According to PBEsol+DMFT at 600 K, tetragonal Cr$_3$O$_4$ in I4$_1$/amd, no. 141 (double counting: following, kelvin: 600) has a magnetic-ion share of the DOS at whichever edge of that gap has the smaller share of 33 %.
At the PBEsol+DMFT at 600 K level, orthorhombic La$_2$MoO$_5$ in Pnma, no. 62 (double counting: following, bands: pbesol, kelvin: 600) shows a magnetic-ion share of the DOS at whichever edge of that gap has the smaller share of 60 %.